Computed values

MgAl3NOF12 [R3m] was studied in BSE on r²SCAN, where its X-ray linear dichroism (XLD) at the nitrogen K edge equals 26.24 Mb and its energy of the first N K-edge peak below the conduction band minimum (BSE) equals 9.5 eV.
Within BSE on r²SCAN, monoclinic ZnN2O2F4 [P21/c] is found to have a X-ray linear dichroism (XLD) at the nitrogen K edge of 23.47 Mb and an energy of the first N K-edge peak below the conduction band minimum (BSE) of 6.6 eV.
rhombohedral LiBeAl3(NO2)F13 [R3m] was studied in BSE on r²SCAN, where its X-ray linear dichroism (XLD) at the nitrogen K edge equals 23.27 Mb and its energy of the first N K-edge peak below the conduction band minimum (BSE) equals 10.4 eV.